Calculated properties

Formula & Symmetry & System & Method & Binding energy of a single interstitial O atom [eV] & ΔV$_{rel}$(O_i) [Å3] & Change in total magnetic moment of the cell on adding one O atom [Bohr magnetons] \\
\hline
half-Heusler TiNiGe & F-43m & interstitial O & r²SCAN & 1.42 & 9.5 & 0.00 \\